Calculated properties

Task: estimate the r2SCAN result for a Ga dangling bond (backed by three As) with Si in place of the Ga near the interface of Al2O3 on In0.5Ga0.5As(110) (1.1 Å beneath interface 1 in In0.5Ga0.5As, upper (110) In0.5Ga0.5As–Al2O3 interface) (remark: one site in one model; not checked against measurements).
Answer: passivation reaction energy (negative if exothermic) exchanging atoms with Si and α-Ga (Fermi level at mid-gap of In0.5Ga0.5As) 1.09 eV